DFT results

When Ag2HfS3 [Cmce] is calculated with DD-RSH-CAM with spin-orbit coupling, the theoretical difference between the lowest direct and fundamental band gaps (E_dir − Eg) in DD-RSH-CAM is 0.33 eV.
When Hf2TaN3 [C2/c] (nonmagnetic calculation) is calculated with r2SCAN, the formation enthalpy is -1.59 eV per atom.
We ran r2SCAN on ErTi4N6 [Cmcm] (remark: 4f levels left out) and found that its theoretical band gap Eg is 0.00 eV.
When the (0001) surface of Si2Te3 [P-31m] is calculated with the study of adsorption in HSE06 (starting from r2SCAN+rVV10's structures), the CO adsorption energy (HSE06) is 0.03 eV.